Calculated properties

## ordered Mg0.5Zn0.5O [Pmc2_1], interstitial argon atom (Ar_{i}), chemically ordered alloy
DD-RSH-CAM results
dNN(Ar–Mg) at q = 0: 2.22 angstrom